Simulation summary

compound  symmetry  system  method  remark  energy difference ΔE with respect to the P3m1 arrangement having 20% dissimilar-atom pairs [meV atom⁻¹]
AsGa4NP2  P3m1  ordered P3m1 structure with 40% unlike-atom pairs  PBEsol  -  -0.850
C4MoSi2Ta  P3m1  ordered P3m1 structure with 30% unlike-atom pairs  OFR2  doubtful: it includes the strain energy of another functional's geometry  59.48
Y2H2BrI3  P-3m1  P-3m1 order with 5% unlike pairs  LDA  doubtful: it includes the strain energy of another functional's geometry  -0.158
C4Si2TiW  P3m1  ordered P3m1 structure with 40% unlike-atom pairs  PBEsol  -  59.24